Calculated properties

We ran DFT-r2SCAN on a freestanding 0.73-nm-thick (100)-oriented thin film of PtAl in P2$_{1}$3 (6 atomic layers, Al/Pt termination on both surfaces, each cut 0.92 Å above the next Al/Pt layer, ordered N adlayer on the top surface at 4.2 atoms/nm², T = 300 K, transport along the lower-conductance in-plane <100> direction) (remark: not checked against measurements; the adsorbed layer is unstable against desorbing as molecules) and found that its width-normalised ballistic conductance for a chemical potential shift of -0.2 eV is 2.69 G₀/nm, its width-normalised ballistic conductance for a chemical potential shift of -0.1 eV is 2.52 G₀/nm, its width-normalised ballistic conductance for a chemical potential shift of +0.1 eV is 3.40 G₀/nm and its width-normalised ballistic conductance for a chemical potential shift of +0.2 eV is 2.93 G₀/nm.

When an interstitial lithium atom in GaAs (+1 charge state, T$_{d}$ symmetry) is calculated with PBEsol at r²SCAN's lattice, the mean Li–As distance over 4 neighbors of the defect Li atom in a 64-site cell with one k-point is 2.506 Å.

When GaN (wurtzite), Ca content 4.17% and Ge content 4.17% of cation sites (fully relaxed, single Ga$_{44}$Ca$_{2}$Ge$_{2}$N$_{48}$ SQS, single domain) is calculated with DFT-r2SCAN (remark: the same calculation in r2SCAN+rVV10 missed its lab check), the piezoelectric coefficient d$_{33}$ is 2.8 pm/V, the piezoelectric coefficient d$_{31}$ is -1.5 pm/V, the piezoelectric coefficient d$_{15}$ is -3.3 pm/V and the film piezoelectric modulus d33,f under substrate clamping, along c is 2.06 pm/V.

When a carbon dopant on an oxygen site in corundum (Al$_{2}$O$_{3}$) (total magnetization (μB): 1 for q = +5, 0 for q = +4, metastable minimum for q = +4) is calculated with DD-r²SCAN (remark: it has rearranged away from the named sites; one charge is never the lowest (negative U); the same atoms are lower as another defect; an unsure charge correction), the trap level E$_{t}$ − E$_{v}$ (5+/4+) is 1.76 eV and the trap depth E$_{c}$ − E$_{t}$ (5+/4+) is 8.39 eV.